Calculated properties

HSE06 gives a (101) slab of Ti₄FeZn in P4/mmm (11.3 Å thick layer) a density of electronic states g(E) within roughly 0.2 eV on either side of the Fermi level of 0.547 states/eV per atom.